Calculated properties

- La-Cu-In compound LaCu10In (Pmmm, orthorhombic), neutral copper vacancy defect (site 5 of 5), 24-site supercell, all Δμ = 0 relative to the elemental phases: DFT-PBEsol formation energy 1.15 eV